Simulation summary

When the reaction O-TaCl4* + GeH4 → O-TaHCl3* + GeH3Cl (ligand swap with a co-reactant; following O-H* + TaCl5 → O-TaCl4* + HCl; the grafted Ta is bonded to one O and one OH of the surface) on hydroxylated α-cristobalite SiO2(101) with 4.9 single silanols per nm² (1.63 nm² cell) is calculated with transition-state theory on r2SCAN+rVV10 (remark: not checked against measurements; the products lie above the transition state), the log10 of the rate of crossing the barrier in s⁻¹ (from the gas at 1 Torr, per free site, 100 °C) is -9.3, the log10 of the rate of crossing the barrier in s⁻¹ (from the gas at 1 Torr, per free site, 200 °C) is -6.7, the log10 of the rate of crossing the barrier in s⁻¹ (from the gas at 1 Torr, per free site, 300 °C) is -5.0, the log10 of the rate of crossing the barrier in s⁻¹ (from the gas at 1 Torr, per free site, 400 °C) is -3.7, the log10 of the rate constant of crossing the barrier in s⁻¹ (from the adsorbed state, 100 °C) is -3.3 and the log10 of the rate constant of crossing the barrier in s⁻¹ (from the adsorbed state, 200 °C) is -0.1.